Relaxed structures from a DFT study of interstitial Zn at the Al core of the 30° Shockley partial in AlAs (F-43m)

They can include metastable forms and reference structures, such as a clean host or a free molecule. Learned potentials proposed many of the starting structures, and made any amorphous part.

The defect in the dipole's cell (Al288As288Zn), relaxed in r2SCAN:
577
Lattice="21.4726 -19.6914 0.9582 20.3661 19.6914 -0.876 0 0 16.0645" pbc="T T T"
As 12.515 9.41 -0.373
Al 14.849 10.22 -0.255
Al 28.772 10.276 -0.314
As 17.217 6.138 -0.203
As 24.186 6.14 -0.168
Al 19.537 6.951 -0.169
Al 26.489 6.973 -0.221
As 19.518 9.411 -0.186
As 26.47 9.423 -0.23
Al 21.838 10.232 -0.179
As 14.876 12.691 -0.234
Al 17.214 13.499 -0.156
Al 24.165 13.519 -0.177
As 21.942 2.857 -0.086
Al 17.272 3.678 -0.135
Al 24.242 3.687 -0.106
As 21.847 12.689 -0.147
As 17.276 15.961 -0.067
As 24.201 15.972 -0.101
Al 15.121 0.401 0.014
Al 22.063 0.402 0.037
Al 19.616 16.798 -0.04
As 12.844 -0.425 0.077
Al 12.951 -2.875 0.245
Al 26.897 -2.882 0.24
As 29.335 -6.972 0.392
Al 10.718 -6.163 0.424
As 10.68 -3.736 0.399
As 31.676 -3.64 0.404
Al 31.664 -6.135 0.486
As 8.406 -6.981 0.592
Al 6.151 -2.865 0.724
Al 34.021 -2.877 0.776
As 6.244 -0.411 0.894
Al 3.984 0.419 0.941
As 34.123 -0.374 1.09
As 41.259 -0.429 1.083
Al 38.985 0.419 1.132
As 4.249 2.875 1.211
Al 6.628 3.639 1.295
As 6.664 6.118 1.385
Al 34.562 3.768 1.452
As 34.584 6.204 1.5
As 32.234 3.011 1.603
Al 9.008 6.909 1.557
Al 11.347 10.243 1.615
As 11.434 2.806 1.683
As 13.707 6.13 1.713
Al 29.941 7.041 1.667
As 29.938 9.476 1.676
Al 13.744 3.661 1.79
As 20.707 6.133 1.847
As 27.658 6.159 1.779
Al 16.033 6.947 1.791
Al 23.019 6.956 1.84
As 16.023 9.413 1.765
As 22.996 9.41 1.826
Al 18.352 10.226 1.82
Al 25.308 10.236 1.787
As 25.306 12.685 1.818
As 9.463 -0.544 1.871
As 18.454 2.859 1.894
As 25.409 2.861 1.907
Al 20.765 3.676 1.911
Al 27.694 3.706 1.852
As 18.371 12.688 1.853
Al 20.698 13.511 1.871
Al 23.083 16.81 1.933
As 30.048 -0.451 1.959
As 23.248 -0.428 2.049
Al 18.575 0.404 2.04
Al 25.539 0.407 2.033
As 20.752 15.971 1.957
As 16.27 -0.412 2.063
Al 11.637 0.357 2.079
As 18.766 -16.814 2.205
Al 21.091 -15.985 2.173
As 21.149 -13.526 2.248
Al 21.139 -6.153 2.25
As 21.079 -3.696 2.179
Al 16.407 -2.865 2.19
Al 23.391 -2.884 2.19
Al 16.536 -12.681 2.299
Al 23.478 -12.712 2.262
As 23.494 -10.251 2.286
As 16.533 -10.232 2.322
Al 18.85 -9.419 2.281
Al 25.825 -9.45 2.334
As 18.824 -6.965 2.26
As 25.811 -6.984 2.303
Al 14.167 -6.136 2.327
As 14.108 -3.685 2.269
As 28.088 -3.704 2.287
Al 30.407 -2.871 2.34
Al 11.885 -9.399 2.441
As 11.858 -6.951 2.447
Al 28.136 -6.171 2.377
Al 9.54 -2.86 2.425
Al 32.153 0.673 2.413
As 30.497 -10.293 2.474
As 32.839 -6.96 2.524
Al 7.248 -6.174 2.621
Al 35.177 -6.16 2.712
As 7.261 -3.741 2.696
As 35.226 -3.676 2.787
Al 37.59 -2.89 2.894
Al 7.537 0.377 2.914
As 2.865 -0.418 2.968
Al 0.577 0.415 3.028
As 37.76 -0.424 3.081
Al 35.489 0.446 3.192
As 7.799 2.826 3.325
As 35.656 2.893 3.433
Al 33.431 7.02 3.526
Al 10.172 3.572 3.615
As 10.181 6.067 3.601
As 12.514 9.409 3.646
Al 31.109 3.829 3.684
As 31.106 6.255 3.653
Al 12.507 6.925 3.697
Al 28.778 10.266 3.705
As 14.946 2.85 3.833
As 28.871 2.856 3.837
As 17.213 6.132 3.814
As 24.19 6.139 3.846
Al 19.535 6.948 3.849
Al 26.494 6.974 3.794
As 19.517 9.408 3.83
As 26.472 9.423 3.786
Al 14.844 10.232 3.758
Al 21.838 10.23 3.838
As 14.865 12.708 3.777
Al 24.169 13.516 3.843
As 21.945 2.855 3.927
Al 17.268 3.67 3.885
Al 24.243 3.684 3.909
As 21.849 12.689 3.871
Al 17.205 13.511 3.857
As 17.257 15.977 3.945
As 24.213 15.974 3.925
As 19.783 -0.421 4.042
Al 22.078 0.4 4.041
Al 28.961 0.384 4.013
Al 19.599 16.804 3.971
As 26.677 -0.434 4.067
Al 15.083 0.396 4.069
As 22.23 -16.814 4.172
Al 17.618 -15.979 4.221
Al 24.572 -15.995 4.183
As 17.598 -3.694 4.192
As 24.572 -3.709 4.22
Al 19.902 -2.876 4.173
As 12.771 -0.427 4.168
As 17.672 -13.522 4.292
As 24.634 -13.531 4.272
Al 19.995 -12.704 4.261
Al 26.975 -12.733 4.34
As 20.005 -10.245 4.286
Al 15.374 -9.415 4.337
Al 22.328 -9.433 4.29
As 15.348 -6.967 4.316
As 22.308 -6.974 4.266
Al 24.631 -6.169 4.297
Al 17.656 -6.147 4.264
Al 12.943 -2.875 4.287
Al 26.885 -2.885 4.263
As 26.998 -10.26 4.355
As 13.063 -10.234 4.414
As 29.341 -6.963 4.408
As 31.696 -3.605 4.401
Al 29.333 -9.448 4.459
Al 10.696 -6.129 4.475
Al 31.668 -6.106 4.498
As 10.641 -3.669 4.483
As 8.4 -6.985 4.614
Al 6.173 -2.891 4.744
Al 34.071 -2.872 4.812
As 6.361 -0.431 4.929
Al 4.063 0.41 4.983
Al 32.256 0.668 5.016
As 41.203 -0.42 5.081
Al 38.908 0.418 5.14
As 34.4 -0.447 5.204
As 4.257 2.872 5.233
Al 6.616 3.67 5.313
As 6.661 6.138 5.405
Al 34.567 3.783 5.474
As 34.595 6.217 5.513
Al 9.007 6.917 5.574
Al 11.344 10.25 5.63
As 11.392 2.776 5.709
As 32.276 3.014 5.656
As 13.694 6.111 5.731
Al 29.947 7.022 5.688
As 29.942 9.458 5.695
Al 13.731 3.637 5.809
Al 27.7 3.698 5.836
As 27.659 6.15 5.791
Al 16.024 6.939 5.805
As 16.016 9.407 5.775
As 22.995 9.406 5.843
Al 18.346 10.223 5.832
Al 25.308 10.227 5.806
As 25.3 12.675 5.841
As 18.468 2.86 5.908
As 25.411 2.858 5.919
Al 20.778 3.677 5.926
As 20.712 6.133 5.862
Al 23.024 6.952 5.855
As 18.365 12.687 5.861
Al 20.693 13.51 5.884
Al 23.07 16.81 5.948
As 16.344 -0.425 6.043
As 30.254 -0.381 6.005
Al 18.63 0.405 6.039
As 20.743 15.971 5.963
As 23.235 -0.43 6.07
Al 25.521 0.403 6.056
As 18.741 -16.815 6.216
Al 21.074 -15.988 6.185
As 21.077 -3.697 6.194
Al 16.439 -2.879 6.197
Al 23.388 -2.885 6.207
Al 11.644 0.361 6.236
As 21.142 -13.527 6.263
Al 16.542 -12.675 6.314
Al 23.474 -12.711 6.278
As 16.536 -10.228 6.336
As 23.494 -10.248 6.302
Al 18.851 -9.417 6.296
As 18.824 -6.964 6.275
As 25.819 -6.976 6.32
Al 14.188 -6.168 6.333
Al 21.138 -6.153 6.266
As 14.147 -3.719 6.263
As 28.116 -3.682 6.297
Al 30.439 -2.824 6.341
Al 11.899 -9.45 6.436
Al 25.827 -9.444 6.354
As 11.89 -7.016 6.423
Al 28.146 -6.153 6.391
As 30.496 -10.289 6.491
As 32.834 -6.954 6.537
Al 7.246 -6.202 6.649
Al 9.55 -3.004 6.614
Al 35.176 -6.168 6.744
As 7.237 -3.764 6.742
As 35.222 -3.698 6.837
Al 37.579 -2.885 6.922
As 2.846 -0.415 6.956
Al 0.558 0.418 7.011
Al 7.361 0.407 7.045
As 37.753 -0.421 7.147
As 9.552 -0.614 7.276
Al 35.476 0.453 7.256
As 7.778 2.841 7.34
As 35.66 2.903 7.46
Al 33.435 7.007 7.545
As 10.174 6.07 7.618
Al 10.169 3.579 7.652
Al 31.104 3.779 7.679
As 31.117 6.216 7.672
Al 12.504 6.925 7.714
As 12.511 9.409 7.66
Al 28.777 10.241 7.723
As 14.969 2.851 7.843
As 28.851 2.885 7.85
As 17.218 6.14 7.826
Al 26.497 6.958 7.809
As 19.515 9.411 7.844
As 26.471 9.407 7.803
Al 14.846 10.219 7.775
As 14.873 12.688 7.794
As 21.955 2.855 7.947
Al 17.282 3.681 7.894
Al 24.256 3.681 7.926
As 24.192 6.134 7.864
Al 19.538 6.953 7.861
Al 21.835 10.23 7.852
As 21.839 12.687 7.886
Al 17.208 13.502 7.872
Al 24.158 13.511 7.862
As 24.182 15.965 7.942
Al 29.007 0.442 7.962
As 17.266 15.964 7.954
Al 19.602 16.801 7.986
As 12.995 -0.471 8.124
As 19.793 -0.418 8.071
As 26.725 -0.422 8.058
Al 15.237 0.404 8.052
Al 22.09 0.401 8.07
As 22.221 -16.813 8.183
Al 17.614 -15.975 8.244
Al 24.565 -15.994 8.202
As 17.608 -3.696 8.213
As 24.582 -3.7 8.233
Al 19.91 -2.874 8.192
As 17.673 -13.518 8.311
As 24.63 -13.531 8.286
Al 19.995 -12.7 8.278
As 20.007 -10.241 8.303
Al 22.329 -9.429 8.306
As 15.353 -6.975 8.338
As 22.311 -6.969 8.282
Al 24.635 -6.162 8.312
Al 17.661 -6.15 8.283
Al 13.015 -2.932 8.29
Al 26.899 -2.877 8.268
Al 26.973 -12.738 8.369
As 26.997 -10.264 8.377
As 13.063 -10.246 8.436
Al 15.375 -9.423 8.355
As 29.338 -6.964 8.424
As 31.685 -3.608 8.419
Al 29.33 -9.448 8.477
Al 10.754 -6.305 8.478
Al 31.664 -6.104 8.514
As 10.78 -3.902 8.486
As 8.409 -7.014 8.633
Al 6.125 -2.881 8.774
Al 34.043 -2.845 8.84
As 6.191 -0.424 9.01
Al 3.94 0.424 9.022
As 41.238 -0.426 9.088
Al 38.961 0.418 9.14
As 34.227 -0.388 9.215
As 4.238 2.876 9.256
Al 6.617 3.638 9.359
As 6.66 6.115 9.432
Al 34.56 3.768 9.503
As 34.592 6.207 9.539
Al 9.004 6.912 9.598
Al 11.343 10.248 9.646
As 11.445 2.801 9.709
As 32.245 3.035 9.685
As 13.708 6.128 9.743
Al 29.957 7.008 9.699
As 29.947 9.445 9.714
As 9.617 -0.636 9.848
Al 13.763 3.662 9.82
As 27.665 6.149 9.815
Al 16.036 6.946 9.822
As 16.021 9.41 9.795
Al 25.311 10.233 9.818
As 18.469 2.864 9.922
As 25.425 2.858 9.944
Al 20.777 3.682 9.938
Al 27.712 3.699 9.871
As 20.712 6.138 9.876
Al 23.023 6.958 9.868
As 22.997 9.411 9.856
Al 18.349 10.224 9.85
As 18.363 12.685 9.881
As 25.309 12.683 9.851
Al 20.689 13.507 9.903
As 30.087 -0.436 10.011
As 20.73 15.966 9.985
Al 23.053 16.805 9.971
As 16.359 -0.422 10.09
As 23.277 -0.423 10.092
Al 11.814 0.375 10.077
Al 18.638 0.41 10.069
Al 25.579 0.405 10.069
As 18.751 -16.813 10.231
Al 21.076 -15.983 10.202
As 21.087 -3.691 10.214
Al 16.454 -2.878 10.22
Al 23.4 -2.88 10.224
Al 32.229 0.666 10.203
As 21.143 -13.524 10.278
Al 16.538 -12.679 10.333
Al 23.473 -12.71 10.295
As 23.492 -10.248 10.319
Al 18.852 -9.416 10.314
As 18.828 -6.962 10.295
As 25.812 -6.98 10.338
Al 21.143 -6.149 10.283
As 14.169 -3.725 10.301
As 28.096 -3.699 10.316
As 16.536 -10.23 10.358
Al 25.824 -9.447 10.373
Al 14.197 -6.175 10.358
Al 28.138 -6.165 10.407
Al 30.415 -2.859 10.36
As 30.495 -10.291 10.508
Al 11.91 -9.475 10.474
As 11.911 -7.05 10.482
Al 9.6 -3.035 10.451
As 32.836 -6.954 10.552
Al 7.255 -6.184 10.658
As 7.266 -3.742 10.735
Al 35.182 -6.176 10.751
As 35.24 -3.707 10.827
Al 37.598 -2.896 10.93
As 2.784 -0.424 10.997
Al 7.566 0.314 11.003
Al 0.52 0.422 11.048
As 37.816 -0.438 11.132
Al 35.537 0.383 11.204
As 7.837 2.776 11.351
As 35.668 2.858 11.468
As 10.185 6.06 11.628
Al 33.444 7.011 11.57
Al 10.202 3.563 11.669
Al 31.134 3.827 11.726
As 31.117 6.252 11.713
Al 12.509 6.924 11.729
As 12.513 9.407 11.674
Al 28.778 10.26 11.731
As 17.219 6.138 11.844
Al 26.493 6.973 11.821
As 26.472 9.421 11.816
Al 14.847 10.221 11.793
As 14.869 12.692 11.813
As 14.966 2.857 11.861
As 28.886 2.889 11.89
Al 17.281 3.679 11.912
Al 24.244 3.687 11.935
As 24.189 6.141 11.877
Al 19.539 6.952 11.878
As 19.518 9.41 11.861
Al 21.838 10.231 11.869
As 21.846 12.687 11.9
Al 17.206 13.499 11.892
Al 24.165 13.516 11.873
As 24.201 15.968 11.947
Al 29.016 0.441 12.038
As 21.947 2.859 11.959
As 17.259 15.962 11.98
Al 19.596 16.799 12.009
As 12.897 -0.442 12.131
As 19.795 -0.417 12.093
As 26.735 -0.421 12.126
Al 15.167 0.403 12.065
Al 22.088 0.404 12.077
As 22.216 -16.81 12.202
Al 24.56 -15.989 12.226
As 17.611 -3.693 12.24
Al 19.912 -2.872 12.212
Al 17.613 -15.984 12.255
As 17.673 -13.524 12.327
As 24.629 -13.526 12.304
Al 19.994 -12.701 12.295
As 20.005 -10.241 12.321
Al 22.328 -9.427 12.323
As 22.311 -6.966 12.301
Al 24.635 -6.16 12.331
Al 17.663 -6.146 12.304
As 24.584 -3.697 12.256
Al 12.985 -2.899 12.289
Al 26.903 -2.879 12.293
Al 26.976 -12.742 12.389
As 27 -10.265 12.393
Al 15.38 -9.417 12.378
As 15.357 -6.97 12.367
As 29.343 -6.96 12.439
As 31.701 -3.596 12.435
As 13.073 -10.247 12.475
Al 29.333 -9.447 12.494
Al 10.737 -6.216 12.478
Al 31.671 -6.104 12.529
As 10.726 -3.79 12.467
As 8.412 -6.994 12.642
Al 6.149 -2.863 12.781
Al 34.085 -2.886 12.838
Al 32.331 0.672 12.805
As 6.237 -0.413 12.957
Al 3.976 0.416 12.996
As 41.21 -0.427 13.127
Al 38.934 0.415 13.175
As 34.445 -0.457 13.259
As 4.253 2.87 13.261
Al 6.644 3.604 13.361
As 6.67 6.092 13.436
Al 34.61 3.768 13.51
As 34.599 6.205 13.56
Al 9.009 6.902 13.607
As 9.451 -0.561 13.714
As 11.44 2.794 13.733
As 32.306 2.985 13.749
Al 29.937 7.046 13.717
As 29.938 9.476 13.73
Al 11.344 10.241 13.66
Al 13.75 3.657 13.839
As 13.708 6.127 13.76
As 27.653 6.164 13.826
Al 16.034 6.946 13.838
As 16.023 9.411 13.811
Al 25.311 10.238 13.834
As 18.464 2.863 13.941
Al 27.682 3.715 13.872
As 20.711 6.137 13.894
Al 23.022 6.958 13.885
As 22.998 9.412 13.873
Al 18.351 10.223 13.867
As 18.369 12.684 13.897
As 25.311 12.687 13.866
Al 20.695 13.508 13.917
As 25.4 2.864 13.952
Al 20.773 3.68 13.956
As 20.744 15.967 13.997
Al 23.07 16.807 13.976
As 16.323 -0.415 14.098
As 23.231 -0.427 14.107
As 30.357 -0.36 14.133
Al 11.635 0.336 14.096
Al 18.613 0.408 14.081
Al 25.514 0.41 14.082
As 18.748 -16.816 14.247
Al 21.076 -15.983 14.22
As 21.078 -3.694 14.236
Al 16.43 -2.869 14.235
Al 23.389 -2.882 14.242
As 21.144 -13.523 14.296
Al 23.474 -12.705 14.312
As 23.497 -10.242 14.334
Al 18.851 -9.416 14.334
As 18.823 -6.961 14.317
Al 21.138 -6.151 14.302
As 14.138 -3.698 14.311
As 28.131 -3.665 14.333
Al 16.545 -12.677 14.35
As 16.536 -10.228 14.38
Al 25.83 -9.438 14.386
As 25.826 -6.966 14.352
Al 14.183 -6.148 14.372
Al 28.155 -6.147 14.423
Al 30.47 -2.85 14.402
As 30.496 -10.299 14.521
Al 11.898 -9.432 14.485
As 11.887 -6.999 14.485
Al 9.553 -2.861 14.45
As 32.835 -6.961 14.567
Al 7.254 -6.167 14.669
As 7.267 -3.732 14.748
Al 35.18 -6.184 14.776
As 35.232 -3.711 14.863
Al 37.594 -2.905 14.959
As 2.818 -0.421 14.991
Al 7.594 0.312 15.008
Al 0.548 0.419 15.056
As 37.811 -0.445 15.194
Al 35.562 0.441 15.262
As 7.827 2.784 15.383
As 35.692 2.889 15.5
Zn 32.285 0.751 15.617
As 10.185 6.066 15.646
Al 33.436 7.028 15.58
Al 10.189 3.569 15.676
Al 31.064 3.835 15.715
As 31.109 6.256 15.703
Al 12.509 6.926 15.744
As 14.958 2.858 15.879
As 28.83 2.896 15.883
Al 28.946 0.451 16.026
As 19.764 -0.417 16.114
As 26.689 -0.428 16.087
As 22.224 -16.812 16.214
Al 24.569 -15.993 16.229
Al 19.895 -2.872 16.229
Al 17.642 -15.974 16.279
As 17.679 -13.519 16.346
As 24.632 -13.529 16.316
Al 20 -12.699 16.313
As 20.009 -10.242 16.337
Al 22.331 -9.429 16.34
As 22.313 -6.97 16.315
Al 24.635 -6.163 16.345
Al 17.65 -6.141 16.321
As 17.589 -3.687 16.257
As 24.581 -3.701 16.266
Al 26.979 -12.747 16.387
As 26.998 -10.27 16.402
Al 15.369 -9.407 16.393
As 15.339 -6.957 16.382
As 13.055 -10.221 16.487
Al 29.33 -9.457 16.506
